LAK on r2SCAN geometries predicts that an In atom (bonded to 5 O; 3.55 Å from the defect) at an O vacancy (charge 0; the missing O was bonded to 2 In and 1 Ga; nearest metals Ga at 1.6 Å, In at 1.7 Å, In at 2.5 Å, In at 3.5 Å and In at 3.5 Å) in a-InGaZnO4 model prepared by cooling at 270 K/ps (remark: such values missed their lab check, which had only other elements; a learned potential made the glass) has an indium-115 quadrupolar coupling C_Q of 170 MHz.